Simulation summary

compound	symmetry	method	result
CsLuCdTe3	Cmcm	r2SCAN meta-GGA	magnetic moment 0.00 μB per atom
Ba2Mn4GeP3	P4mm, No. 99	r2SCAN meta-GGA	volume 21.6 Å³ per atom
Gd2LuFeO6	P2_1/c, No. 14	r2SCAN meta-GGA	formation energy -3.21 eV per atom
NaCuHfSe3	Pnma, No. 62	r2SCAN+rVV10	formation energy -1.22 eV per atom
CaLaAlO4	I4mm, No. 107	r2SCAN meta-GGA	calculated band gap 3.45 eV
Na5(O2)3	I-4m2, No. 119	r2SCAN meta-GGA	magnetic moment 0.09 μB per atom
LaCo3NiB4	P2	DFT (PBE)	shear modulus 93.6 GPa; Young's modulus 243 GPa
K2PbS3	Cmc2_1, No. 36	r2SCAN+rVV10	formation energy -0.86 eV per atom
La6Mn4Co9Sb	I4/mcm, No. 140	r2SCAN meta-GGA	density 7.12 g/cm³; cohesive energy 4.29 eV/atom; states at Fermi level 0.877 per eV per atom
Ag2ReCl6 (silver hexachlororhenate(IV))	I4/m, No. 87	r2SCAN+rVV10	density 4.42 g/cm³; cohesive energy 3.17 eV/atom
NdCuSb2	P4/nmm, No. 129	r2SCAN+rVV10	formation energy -0.79 eV per atom
LaCoAl3	I4mm, No. 107	r2SCAN meta-GGA	formation energy -0.39 eV per atom